hydroxyl-covered monoclinic ZrO2(-111) with a bridging OH density of 4.5 × 10¹⁴ cm⁻², Ru atom (bonded to 7 C) of intact adsorbed tricarbonyl(1,3-cyclohexadiene)ruthenium, areal coverage of 0.75 per square nanometer by r2SCAN+rVV10 => shortest Ru–C bond length 1.90 Å, largest bond length d(Ru–C) 2.24 Å, vertical offset Δz from the highest non-H atom of the pre-adsorption surface 2.8 Å